Calculated properties

[PBEsol ΔSCF on r²SCAN+rVV10 geometries] NH2/NH-terminated β-Si3N4(0001) with 6.0 NH2 nm⁻² and 6.0 NH nm⁻², surface N atom (bonded to 2 Si, and to Hf of the adsorbate; 1.5 Å below the adsorbate-free surface's top heavy atom) beside the adsorbed product of the step Hf-N-H* + Si2Cl6 → Hf-N-Si(SiCl3)Cl2* + HCl (earlier: HfCl4 binds at N-H and loses Cl as HCl, then NH3 replaces the grafted group's Cl with NH2, releasing HCl (three times); SiCl3 = trichlorosilyl), coverage 0.67 per nm² (remark: its lab check passed, but had no case like this; the product may have lower forms): N 1s BE (vs. E_vac of the adsorbate-free surface, one-point calibration to experiment) = 399.87 eV, N 1s chemical shift referenced to the substrate's own N 1s line = -0.68 eV